Calculated properties

C₂MgSc₂ in P6̄m2 / PET-OMat-S (machine-learned potential) / volume 15.8 Å³/atom
Fe7Mo in P-6m2, at 4 GPa / DFT-PBEsol / volume 10.4 Å³/atom
cuprite red copper oxide, +3% uniaxial strain along [111], other dimensions held / rigid-ion Morse (force field) / lowest optical phonon at the zone centre (negative if imaginary) 46.39 cm⁻¹
AsCd₂I in P6̄m2, at 0.5 GPa / DFT (LDA) / density of states within about 0.2 eV of the Fermi level 0.252 states/eV per atom / mean Fermi velocity 4.971 10⁵ m/s
O₄RuV in Cmmm, +2% biaxial strain in the (001) plane / DFT-PBE / density of states within about 0.2 eV of the Fermi level 0.583 states/eV per atom / energy relative to the unstrained cell 10.14 meV/atom / mean in-plane stress, positive in tension 8.274 GPa
AlB₂N₄Y in P3m1 / HSE06@PBE / calculated smallest direct gap 1.984 eV
B2 titanium monoaluminide / MACE-MPA-0 (machine-learned potential) / energy relative to the P-6m2 structure -2.47 meV/atom
AgCuAl2 in P-3m1 / DFT-PBEsol / volume 16.6 Å³/atom